First-principles data

## wurtzite GaN (P63mc), interstitial N next to interstitial N, charge +1, spin 1/2, about C1 symmetry, nucleus: Ga with 4 N at 1.85 to 2.01 Å and 2 Ga at 2.72 to 2.73 Å, 1.85 Å from the atom with the most spin
HSE06 hybrid DFT results
remark: the isotropic part lacks core polarization
⁶⁹Ga isotropic hyperfine coupling: 45.2 MHz
b(⁶⁹Ga) (axial hf term, A∥ = a + 2b): 3.76 MHz

## monoclinic IGZO (InGaZnO4) (P2/m), Zn_Ga-N_O complex, Ga and Zn ordered in rows, charge +3, spin 1/2, on the O site with 1 Ga and 3 In at a mean 2.15 Å, about C1 symmetry, nucleus: Ga with 5 O at 1.85 to 2.23 Å, 3.52 Å from the atom with the most spin
PBEsol on HSE06 geometries results
remark: the isotropic part lacks core polarization
⁶⁹Ga isotropic hyperfine coupling: 0.96 MHz
b(⁶⁹Ga) (axial hf term, A∥ = a + 2b): 0.40 MHz